When Ba$_2$HfO$_4$ [I4/mmm] is calculated with a learned potential, on slabs that it relaxed and DFT didn't, the ⟨γ⟩_Wulff (MLIP-relaxed slabs, not DFT-relaxed) is 0.99 J m-2, the Wulff area fraction of the main facet family from slabs relaxed with a machine-learning potential but not with DFT is 43 %, the flatness of the Wulff polyhedron based on surface slabs relaxed only with a machine-learned force field is 1.51, the Wulff shape elongation (MLIP-relaxed slabs, no DFT relaxation) is 1 and the equilibrium morphology sphericity (slabs optimised by ML potential, not by DFT) is 0.86.
When Zr$_2$IrAl$_3$(11$\bar{2}$0) [R$\bar{3}$m] is calculated with DFT-r2SCAN, the surface energy γ is 2.03 J m-2.
We ran r2SCAN+rVV10 on the (10-13) surface of Sc2CoAgSn2 [P3m1] and found that its surface energy γ is 1.41 J m-2.
In the lab, BiPO4 (monoclinic, P21/c) shows a formation enthalpy of -1173 kJ/mol. We ran DFT-r2SCAN on monazite-type bismuth orthophosphate (without spin polarization) and found that its enthalpy of formation is -2.09 eV per atom.
When BaAl$_4$(112) [I4/mmm] is calculated with DFT-r2SCAN, the electron work function is 3.55 eV.
When ZrGeSb [P4/nmm] is calculated with DFT-PBEsol, the rigidity modulus is 81 GPa and the E is 196 GPa.
We ran DFT-r2SCAN on Pd$_{23}$ZnSb$_{12}$Te$_{12}$ [R3] and found that its net spin moment is 0.00 μB/atom.
We ran r2SCAN+rVV10 on Zr$_6$Ru$_7$Al$_{16}$ [Fm$\bar{3}$m] and found that its rigidity modulus is 78 GPa and its E is 201 GPa.
We ran vdW-DF-cx on Mg$_3$MoO$_6$ [R$\bar{3}$] and found that its V/N is 10.9 A^3/atom.
When Cd$_4$BeTe$_5$ [I$\bar{4}$] is calculated with DFT-HSE06, the calculated band gap is 1.95 eV.
We ran r2SCAN+rVV10 on Ag$_6$SnF$_{12}$ [R$\bar{3}$] (remark: the magnetic order is undecided) and found that its site magnetic moment (max.) is 0.22 μB, its saturation magnetic polarisation J$_s$ is 0.08 T, its magnitude of the spin polarisation of the Fermi-level density of states is 100 % and its E(lowest non-FM order) − E(FM) is 4 meV per magnetic atom.
When C54 titanium digermanide(131) is calculated with RPBE, the RPBE adsorption energy of N is -0.76 eV.
We ran DFT-r2SCAN on Sc10In3Sb3 [P-62m] and found that its enthalpy of formation is -0.74 eV per atom.
Experimentally, Mn3(BO3)2 (Pnnm) has a density of 4.09 g/cm³ (jimboite, calculated from X-ray cell). We ran r2SCAN+U on jimboite (manganese orthoborate) and found that its density ρ is 4.07 g/cc and its ΔE vs. competing phases is -12 meV atom⁻¹.
When Fe$_{11}$O$_{12}$ [P$\bar{1}$] is calculated with r2SCAN+U, the density ρ is 5.63 g/cc and the ΔE vs. competing phases is 40 meV atom⁻¹.
We ran DFT-r2SCAN on PaPt$_3$(10$\bar{1}$0) [P6$_3$/mmc] and found that its electron work function is 4.66 eV.
When PbMg$_{28}$Cd$_2$ZnO$_{32}$ [I4/mmm] is calculated with r2SCANh, the net spin moment is 0.00 μB/atom.
We ran DFT-r2SCAN on Sc$_6$SiSe$_5$ [C2/m] and found that its enthalpy of formation is -1.70 eV per atom.
When HfSnO$_4$ [Cmmm] is calculated with r2SCAN+rVV10, the B$_0$ is 221 GPa.
When ScHf5N5 [C2/m] is calculated with r2SCAN+rVV10, the enthalpy of formation is -1.90 eV per atom.
When Li2Cu3Si [R-3m] is calculated with DFT-r2SCAN, the density ρ is 4.88 g/cc, the ΔE vs. competing phases is -7 meV atom⁻¹, the cohesive energy (E$_{coh}$) is 3.45 eV per atom and the DOS at E$_F$ is 0.36 per eV per atom.
When Sc$_3$PN [Pnma] is calculated with DFT-r2SCAN (remark: the magnetic order is undecided), the site magnetic moment (max.) is 0.15 μB, the saturation magnetic polarisation J$_s$ is 0.12 T and the magnitude of the spin polarisation of the Fermi-level density of states is 34 %.
We ran a search for surface states (r2SCAN) on Cu$_2$InAlTeS$_3$ [P1] (remark: may differ on a face or cut of like energy) and found that its calculated in-gap extent of unoccupied surface states below the bulk CBM is 0.00 eV, its calculated intrusion of filled surface bands into the bulk gap is 0.00 eV and its calculated energy range of the band gap covered by surface states is 0.00 eV.
We ran r2SCAN+rVV10 on Sc2GeTe4 [R-3m] and found that its V/N is 29.1 A^3/atom.
When MgPd$_4$Ag [Cmmm] is calculated with DFT-r2SCAN, the net spin moment is 0.00 μB/atom.
When Y$_{24}$Cu$_7$VO$_{48}$ [P1] is calculated with r2SCAN+U, the enthalpy of formation is -3.18 eV per atom.
When Tl$_2$Cu$_2$SnS$_4$ [Ibam] is calculated with DFT-PBEsol, the enthalpy of formation is -0.31 eV per atom.
When SrRh$_3$Ga$_2$ [P6/mmm] is calculated with DFT-r2SCAN, the density ρ is 8.40 g/cc, the ΔE vs. competing phases is -32 meV atom⁻¹, the cohesive energy (E$_{coh}$) is 4.67 eV per atom and the DOS at E$_F$ is 0.44 per eV per atom.
We ran DFT-r2SCAN on ZrTaN(001) [P4/nmm] and found that its E$_{ad}$ (intact H$_2$, r2SCAN) is -0.19 eV.
When Cu$_4$S$_3$I(0001) [P3m1] (slab: large) is calculated with the study of adsorption in HSE06+D4 (starting from r2SCAN+rVV10's structures), the CO adsorption energy (HSE06+D4) is -0.72 eV.
When Sr3HoRhO6 [R-3c] is calculated with DD-r2SCANH (remark: 4f levels left out), the smallest vertical gap relative to the band gap E$_g$, both from DD-r2SCANH is 0.08 eV.
We ran learned potential, on a structure that it relaxed and DFT didn't on the (010) surface of Zr3CBi [Pnma] (slab: large) and found that its ML-potential ΔE$_{ads}$(CO) on the ML-relaxed, not DFT-relaxed, structure is -3.02 eV.